Crystal  Space group  Method  Cell volume per atom [Å3/atom]
AlGa2In2Sb5  Imm2, no. 44  DFT-r2SCAN  31